DFT results

Formula	Symmetry	Case	Functional	Remark	Result
Ta₂Si₃C₅	#156	+1.5% strain along [0001], no Poisson relaxation	DFT-PBE	-	D(E) averaged from about 0.2 eV below to about 0.2 eV above EF 0.233 states/eV per atom; total energy per atom referenced to zero strain 3.464 meV/atom; uniaxial stress (tension positive) 6.111 GPa
Mn7NiCr4O16	C222	-	PBE+U	-	unit cell dimension a 8.513 angstrom; b lattice parameter 8.933 angstrom; unit-cell parameter c 8.356 angstrom
NiCoSi₂	#4	-3.6% [100] uniaxial strain	DFT-PBEsol	-	first-shell Ni bond distance (max.) 2.751 angstrom; average transverse strain 1.211 %
VNbN₂	#187	-	DFT (LDA)	-	computed band gap 0.0 eV
Al3GaSb2As2	Fmm2	+1.6% biaxial strain in the (001) plane	LAK	-	orientationally averaged effective hole mass (harmonic average) 0.188 m0
GaVMg₁₄	#38	-	DFT-PBEsol	-	volume 21 Å³/atom
ReCrCa₂O₆	#225	-	LDA (VWN)	doubtful	magnetic moment per atom 0.1 Bohr magnetons per atom
SnSi7	R3	-	RPBE	without LO-TO splitting	highest optical phonon frequency at Γ 462 cm-1
cupric oxide	#131	+2% strain along [110], no Poisson relaxation	PET-MAD-S 1.6 (machine-learned potential)	-	total energy per atom referenced to zero strain 1.963 meV/atom; uniaxial stress (tension positive) 2.882 GPa
ZnMg₆Se₇	#166	-	DFT-PBE	-	volume 21 Å³/atom
GaIn₃Sb₂P₂	#35	at a pressure of 4 GPa	DFT-PBEsol	-	unit cell dimension a 8.372 angstrom; b lattice parameter 8.471 angstrom; unit-cell parameter c 5.987 angstrom; calculated density 5.629 g/cm3; mean nearest-neighbour distance 2.487 angstrom; shortest center-to-vertex distance in the Ga coordination polyhedron 2.376 angstrom
Cr₂₃B₂C₄	#44	-	DFT-PBE	-	volume 10 Å³/atom